A neutral Sr vacancy in Sr2Ir3Rh (R-3m, #166) (24-atom supercell) was studied in DFT-r2SCAN, where its density of states N(E) averaged over approximately E_F ± 0.4 eV equals 1.007 states/eV per atom.
Sc4Ag2ZnGa (R-3m) was studied in DFT-HSE06, where its density of states N(E) averaged over approximately E_F ± 0.4 eV equals 0.528 states/eV per atom.
In on the Al site in CoPtNi2Al4 (I4/mmm, #139) (1 of 16 replaced) was studied in HISS, where its density of states N(E) averaged over approximately E_F ± 0.4 eV equals 0.171 states/eV per atom, its spin polarisation near the Fermi level equals 22.86 %, its total magnetization of the cell equals 8.321 Bohr magnetons and its maximum local spin moment equals 1.690 Bohr magnetons.
Within BEEF-vdW, the neutral B interstitial in NbPt3 (I4/mmm, #139) (36-atom supercell) is found to have a density of states N(E) averaged over approximately E_F ± 0.4 eV of 0.575 states/eV per atom.
Within MS2, Hf2Se3 (P-31c) is found to have a density of states N(E) averaged over approximately E_F ± 0.4 eV of 0.413 states/eV per atom.
Cd4SnS5 (I4/mmm, #139) was studied in optB88-vdW, where its density of states N(E) averaged over approximately E_F ± 0.4 eV equals 0.106 states/eV per atom.
Within optB88-vdW, Bi on the Ir site in NbIr (P4/mmm, #123) (1 of 16 replaced) is found to have a density of states N(E) averaged over approximately E_F ± 0.4 eV of 0.747 states/eV per atom.
Within optPBE-vdW, B2 PdCu (Pm-3m) is found to have a density of states N(E) averaged over approximately E_F ± 0.4 eV of 1.101 states/eV per atom.
Sc4IrCoNi2 (R-3m) was studied in BEEF-vdW, where its density of states N(E) averaged over approximately E_F ± 0.4 eV equals 0.633 states/eV per atom.
Within DFT-PBEsol, V2Pd5 (C2/c, #15) is found to have a density of states N(E) averaged over approximately E_F ± 0.4 eV of 1.058 states/eV per atom, a spin polarisation near the Fermi level of 8.24 % and a maximum local spin moment of 0.403 Bohr magnetons.
Within HSE12s, a neutral Ni vacancy in NiAl4 (I4/mmm) (45-atom cell) (remark: doubtful) is found to have a density of states N(E) averaged over approximately E_F ± 0.4 eV of 0.315 states/eV per atom.
Within r²SCAN+rVV10, TaMo2 (I4/mmm, #139) is found to have a density of states N(E) averaged over approximately E_F ± 0.4 eV of 0.440 states/eV per atom.
Within DFT-PBEsol, P on the B site in Pd2B (Pnnm, #58) (1 of 8 replaced) is found to have a density of states N(E) averaged over approximately E_F ± 0.4 eV of 0.247 states/eV per atom.
Zn on the In site (site 2 of 5) in NiAg8In5 (Amm2, #38) (20% Zn doping) was studied in mBEEF, where its density of states N(E) averaged over approximately E_F ± 0.4 eV equals 0.319 states/eV per atom.
Within DFT-r2SCAN, Mo on the Fe site (next to 8 Fe) in Mn7Fe9 (Pm-3m, #221) (1 of 18 replaced) (remark: doubtful) is found to have a density of states N(E) averaged over approximately E_F ± 0.4 eV of 1.007 states/eV per atom, a spin polarisation near the Fermi level of 37.02 %, a total magnetization of the cell of 54.9 Bohr magnetons and a maximum local spin moment of 2.514 Bohr magnetons.
IrPt3 (Pm-3m) was studied in DFT (LDA), where its density of states N(E) averaged over approximately E_F ± 0.4 eV equals 1.432 states/eV per atom.